DFT results

With DFT (r2SCAN), we obtain for MgGaRhO4 (space group P4122) a per-atom electron population of the occupied Ga(4s) states of 0.5, a band center ε_4s − E_VBM of occupied Ga states of -7.35 eV, a per-atom electron population of the occupied Ga(4p) states of 0.7, a band center ε_4p − E_VBM of occupied Ga states of -5.42 eV, a per-atom electron population of the occupied Rh(4d) states of 7.3 and a band center ε_4d − E_VBM of occupied Rh states of -2.44 eV.

With DFT (r2SCAN), we obtain for CaAl2SiO6 (space group P1) a per-atom electron population of the occupied Al(3p) states of 0.7, a band center ε_3p − E_VBM of occupied Al states of -3.80 eV, a per-atom electron population of the occupied Si(3p) states of 0.9, a band center ε_3p − E_VBM of occupied Si states of -4.63 eV, a per-atom electron population of the occupied O(2p) states of 5.2 and a band center ε_2p − E_VBM of occupied O states of -2.66 eV.

With DFT (r2SCAN), we obtain for La2NiRh3Ge4 (space group P-4m2) a per-atom electron population of the occupied La(5d) states of 2.1, an EF-referenced center of mass of the occupied La 5d partial DOS of -2.69 eV, a per-atom electron population of the occupied La(4f) states of 0.2, an EF-referenced center of mass of the occupied La 4f partial DOS of -1.86 eV, a per-atom electron population of the occupied Ni(3d) states of 8.8 and an EF-referenced center of mass of the occupied Ni 3d partial DOS of -2.11 eV.

With r2SCAN+U, we obtain for BaFe2(PO4)2 (space group P3121) a per-atom electron population of the occupied Ba(5p) states of 6.0, a band center ε_5p − E_VBM of occupied Ba states of -11.96 eV, a per-atom electron population of the occupied Fe(3d) states of 6.2, a band center ε_3d − E_VBM of occupied Fe states of -3.23 eV, a per-atom electron population of the occupied P(3p) states of 1.0 and a band center ε_3p − E_VBM of occupied P states of -6.56 eV.

Calculations on CuBr3 (space group P-1) with r2SCAN+rVV10 yield a per-atom electron population of the occupied Cu(3d) states of 9.5, an EF-referenced center of mass of the occupied Cu 3d partial DOS of -2.70 eV, a per-atom electron population of the occupied Br(4p) states of 5.3 and an EF-referenced center of mass of the occupied Br 4p partial DOS of -2.53 eV.

Calculations on ScTaRh2 (space group P4/mmm) with DFT (r2SCAN) yield a per-atom electron population of the occupied Sc(3d) states of 1.8, an EF-referenced center of mass of the occupied Sc 3d partial DOS of -2.73 eV, a per-atom electron population of the occupied Ta(5d) states of 3.8, an EF-referenced center of mass of the occupied Ta 5d partial DOS of -3.00 eV, a per-atom electron population of the occupied Rh(4d) states of 8.3 and an EF-referenced center of mass of the occupied Rh 4d partial DOS of -3.26 eV.

With r2SCAN+U, we obtain for BiCuNpO6 (space group Cc) a per-atom electron population of the occupied Bi(6s) states of 1.8, a band center ε_6s − E_VBM of occupied Bi states of -8.31 eV, a per-atom electron population of the occupied Bi(6p) states of 1.1, a band center ε_6p − E_VBM of occupied Bi states of -4.20 eV, a per-atom electron population of the occupied Cu(3d) states of 9.2 and a band center ε_3d − E_VBM of occupied Cu states of -3.67 eV.

With DFT (r2SCAN), we obtain for Ti12In3Bi (space group Pmmm) a per-atom electron population of the occupied Bi(6s) states of 1.6, an EF-referenced center of mass of the occupied Bi 6s partial DOS of -12.11 eV, a per-atom electron population of the occupied Bi(6p) states of 3.8 and an EF-referenced center of mass of the occupied Bi 6p partial DOS of -3.90 eV.

With DFT (r2SCAN), we obtain for Tb4RhIn (space group F-43m) a per-atom electron population of the occupied Tb(5d) states of 2.1, an EF-referenced center of mass of the occupied Tb 5d partial DOS of -1.63 eV, a per-atom electron population of the occupied Rh(4d) states of 8.4, an EF-referenced center of mass of the occupied Rh 4d partial DOS of -2.72 eV, a per-atom electron population of the occupied In(5s) states of 1.1 and an EF-referenced center of mass of the occupied In 5s partial DOS of -5.77 eV.

Calculations on Ca2Rh5InSi2 (space group P4/mbm) with DFT (r2SCAN) yield a per-atom electron population of the occupied Rh(4d) states of 8.6, an EF-referenced center of mass of the occupied Rh 4d partial DOS of -2.57 eV, a per-atom electron population of the occupied In(5s) states of 1.1, an EF-referenced center of mass of the occupied In 5s partial DOS of -6.22 eV, a per-atom electron population of the occupied In(5p) states of 2.3 and an EF-referenced center of mass of the occupied In 5p partial DOS of -2.87 eV.

Calculations on La2Rh5Zn2Bi (space group P4/mbm) with DFT (r2SCAN) yield a per-atom electron population of the occupied La(5d) states of 2.3, an EF-referenced center of mass of the occupied La 5d partial DOS of -2.79 eV, a per-atom electron population of the occupied La(4f) states of 0.3, an EF-referenced center of mass of the occupied La 4f partial DOS of -1.78 eV, a per-atom electron population of the occupied Rh(4d) states of 8.5 and an EF-referenced center of mass of the occupied Rh 4d partial DOS of -2.04 eV.

With DFT (r2SCAN), we obtain for RhIr4 (space group I4/m) a per-atom electron population of the occupied Rh(4d) states of 8.2, an EF-referenced center of mass of the occupied Rh 4d partial DOS of -3.46 eV, a per-atom electron population of the occupied Ir(5d) states of 7.8 and an EF-referenced center of mass of the occupied Ir 5d partial DOS of -3.92 eV.

Calculations on Sc8CuIn3 (space group P63mc) with DFT (r2SCAN) yield a per-atom electron population of the occupied In(5p) states of 2.9 and an EF-referenced center of mass of the occupied In 5p partial DOS of -2.01 eV.

Calculations on Hf5NiRu4 (space group P4/mmm) with DFT (r2SCAN) yield a per-atom electron population of the occupied Hf(5d) states of 2.9, an EF-referenced center of mass of the occupied Hf 5d partial DOS of -3.04 eV, a per-atom electron population of the occupied Ni(3d) states of 8.7, an EF-referenced center of mass of the occupied Ni 3d partial DOS of -2.69 eV, a per-atom electron population of the occupied Ru(4d) states of 7.4 and an EF-referenced center of mass of the occupied Ru 4d partial DOS of -2.95 eV.

Calculations on Tl2NiPtO6 (space group C2/m) with r2SCAN+U yield a per-atom electron population of the occupied Tl(6s) states of 0.9, an EF-referenced center of mass of the occupied Tl 6s partial DOS of -5.77 eV, a per-atom electron population of the occupied Tl(6p) states of 0.7, an EF-referenced center of mass of the occupied Tl 6p partial DOS of -4.04 eV, a per-atom electron population of the occupied Ni(3d) states of 8.2 and an EF-referenced center of mass of the occupied Ni 3d partial DOS of -3.45 eV.

With DFT (r2SCAN), we obtain for ZrMn5Al7 (space group Cm) a per-atom electron population of the occupied Zr(4d) states of 3.2, an EF-referenced center of mass of the occupied Zr 4d partial DOS of -2.08 eV, a per-atom electron population of the occupied Mn(3d) states of 5.8, an EF-referenced center of mass of the occupied Mn 3d partial DOS of -2.41 eV, a per-atom electron population of the occupied Al(3p) states of 2.3 and an EF-referenced center of mass of the occupied Al 3p partial DOS of -3.60 eV.

With r2SCAN+U+rVV10, we obtain for MoI3 (space group P63/mcm) a per-atom electron population of the occupied Mo(4d) states of 4.8, a band center ε_4d − E_VBM of occupied Mo states of -2.79 eV, a per-atom electron population of the occupied I(5p) states of 5.2 and a band center ε_5p − E_VBM of occupied I states of -1.89 eV.

With DFT (r2SCAN), we obtain for CeInOSe2 (space group P4/nmm) a per-atom electron population of the occupied In(5p) states of 1.1, an EF-referenced center of mass of the occupied In 5p partial DOS of -3.90 eV, a per-atom electron population of the occupied O(2p) states of 4.7, an EF-referenced center of mass of the occupied O 2p partial DOS of -4.36 eV, a per-atom electron population of the occupied Se(4p) states of 4.5 and an EF-referenced center of mass of the occupied Se 4p partial DOS of -3.02 eV.

With DFT (r2SCAN), we obtain for Ba2CaUO6 (space group C2/m) a per-atom electron population of the occupied O(2p) states of 4.9 and a band center ε_2p − E_VBM of occupied O states of -1.65 eV.

Calculations on 4H-BaRhO3 with DFT (r2SCAN) yield a per-atom electron population of the occupied Ba(5p) states of 5.9, an EF-referenced center of mass of the occupied Ba 5p partial DOS of -11.87 eV, a per-atom electron population of the occupied Rh(4d) states of 7.0, an EF-referenced center of mass of the occupied Rh 4d partial DOS of -3.84 eV, a per-atom electron population of the occupied O(2p) states of 5.0 and an EF-referenced center of mass of the occupied O 2p partial DOS of -3.62 eV.

Calculations on Ce8Re13B12 (space group R-3m) with DFT (r2SCAN) yield a per-atom electron population of the occupied Ce(5d) states of 2.5, an EF-referenced center of mass of the occupied Ce 5d partial DOS of -2.72 eV, a per-atom electron population of the occupied Ce(4f) states of 1.0, an EF-referenced center of mass of the occupied Ce 4f partial DOS of -0.89 eV, a per-atom electron population of the occupied Re(5d) states of 5.8 and an EF-referenced center of mass of the occupied Re 5d partial DOS of -2.90 eV.

With DFT (r2SCAN), we obtain for La3PtGa5O14 (space group P321) a per-atom electron population of the occupied La(5d) states of 1.0, a band center ε_5d − E_VBM of occupied La states of -3.26 eV, a per-atom electron population of the occupied La(4f) states of 0.2, a band center ε_4f − E_VBM of occupied La states of -2.44 eV, a per-atom electron population of the occupied Pt(5d) states of 7.6 and a band center ε_5d − E_VBM of occupied Pt states of -3.30 eV.

Calculations on TbCu(SO4)(OH)3 (space group Pnma) with r2SCAN+U yield a per-atom electron population of the occupied S(3p) states of 1.2, a band center ε_3p − E_VBM of occupied S states of -6.66 eV, a per-atom electron population of the occupied O(2p) states of 5.0 and a band center ε_2p − E_VBM of occupied O states of -3.48 eV.

Calculations on UTiNb2O10 (space group Fddd) with DFT (r2SCAN) yield a per-atom electron population of the occupied Nb(4d) states of 2.5, a band center ε_4d − E_VBM of occupied Nb states of -3.46 eV, a per-atom electron population of the occupied O(2p) states of 4.7 and a band center ε_2p − E_VBM of occupied O states of -2.20 eV.

Calculations on Ba2In4Ga3Bi (space group P-4m2) with DFT (r2SCAN) yield a per-atom electron population of the occupied Ba(5p) states of 6.0, an EF-referenced center of mass of the occupied Ba 5p partial DOS of -14.45 eV, a per-atom electron population of the occupied In(5s) states of 1.2, an EF-referenced center of mass of the occupied In 5s partial DOS of -5.70 eV, a per-atom electron population of the occupied In(5p) states of 2.1 and an EF-referenced center of mass of the occupied In 5p partial DOS of -3.30 eV.

With r2SCAN+rVV10, we obtain for C16H12FeN8 (space group C2/c) a per-atom electron population of the occupied H(1s) states of 0.6 and a band center ε_1s − E_VBM of occupied H states of -6.37 eV.

With r2SCAN+U, we obtain for BaInMoF6 (space group P-3) a per-atom electron population of the occupied Mo(4d) states of 3.9, a band center ε_4d − E_VBM of occupied Mo states of -2.69 eV, a per-atom electron population of the occupied F(2p) states of 5.7 and a band center ε_2p − E_VBM of occupied F states of -4.47 eV.

Calculations on Na3In3SnO8 (space group R-3m) with DFT (r2SCAN) yield a per-atom electron population of the occupied Sn(5p) states of 0.9, a band center ε_5p − E_VBM of occupied Sn states of -2.90 eV, a per-atom electron population of the occupied O(2p) states of 5.0 and a band center ε_2p − E_VBM of occupied O states of -1.50 eV.

Calculations on PbMoP2O8 (space group C2/c) with r2SCAN+U yield a per-atom electron population of the occupied Pb(6s) states of 1.9, a band center ε_6s − E_VBM of occupied Pb states of -5.80 eV, a per-atom electron population of the occupied Pb(6p) states of 0.8, a band center ε_6p − E_VBM of occupied Pb states of -4.22 eV, a per-atom electron population of the occupied Mo(4d) states of 3.7 and a band center ε_4d − E_VBM of occupied Mo states of -3.84 eV.

With r2SCAN+rVV10, we obtain for pentahydrite (MgSO4·5H2O) a per-atom electron population of the occupied H(1s) states of 0.4, a band center ε_1s − E_VBM of occupied H states of -6.51 eV, a per-atom electron population of the occupied S(3p) states of 1.2, a band center ε_3p − E_VBM of occupied S states of -5.76 eV, a per-atom electron population of the occupied O(2p) states of 5.0 and a band center ε_2p − E_VBM of occupied O states of -3.00 eV.

Calculations on Au7Sn5 (space group P-1) with DFT (r2SCAN) yield a per-atom electron population of the occupied Au(5d) states of 9.7, an EF-referenced center of mass of the occupied Au 5d partial DOS of -4.71 eV, a per-atom electron population of the occupied Sn(5s) states of 1.7, an EF-referenced center of mass of the occupied Sn 5s partial DOS of -6.98 eV, a per-atom electron population of the occupied Sn(5p) states of 2.5 and an EF-referenced center of mass of the occupied Sn 5p partial DOS of -3.61 eV.

With r2SCAN+U, we obtain for Bi2NiRhO8 (space group P2/m) a per-atom electron population of the occupied Bi(6s) states of 1.1, an EF-referenced center of mass of the occupied Bi 6s partial DOS of -9.96 eV, a per-atom electron population of the occupied Bi(6p) states of 1.1, an EF-referenced center of mass of the occupied Bi 6p partial DOS of -5.27 eV, a per-atom electron population of the occupied Ni(3d) states of 8.1 and an EF-referenced center of mass of the occupied Ni 3d partial DOS of -3.19 eV.